Crystal & Symmetry & Case & Method & Remark & Result \\
\hline
cubic boron arsenide & F$\bar{4}$3m, #216 & As-site Se (Se$_{\mathrm{As}}$), charge state +1, free-carrier scattering neglected, defect concentration 1 × 10²⁰ cm⁻³ & PBEsol (partly with r²SCAN force constants) + T-matrix and Boltzmann transport & the same calculation in r2SCAN missed its lab check on dopants that give free carriers & lattice thermal conductivity at 300 K with a boundary scattering length of 20 nm 23.6 W/mK; lattice thermal conductivity at 300 K with a boundary scattering length of 100 nm 98.5 W/mK; lattice thermal conductivity at 300 K with a boundary scattering length of 1000 nm 417 W/mK \\
wurtzite GaN & P63mc & Mo on Ga's site, charge +1, 2 unpaired electrons, no free-carrier scattering, averaged over directions & r²SCAN + T-matrix and Boltzmann transport & this method missed its lab check on dopants that give free carriers; the defect's scattering is probably a little low; leaves out scattering by the defect's spin or reorientation & lattice thermal conductivity κ$_{L}$ (300 K, 1e17 defects/cm³) 240 W/mK; phonon thermal conductivity at 300 K and a defect density of 1 × 10¹⁸ cm⁻³ 238 W/mK; 300 K lattice thermal conductivity at a defect density of 1E19 cm-3 218 W/mK; 300 K lattice thermal conductivity at a defect density of 1E20 cm-3 142 W/mK; lattice thermal conductivity (LTC) with 1 × 10^21 defects/cm^3 at T = 300 K 57.7 W/mK \\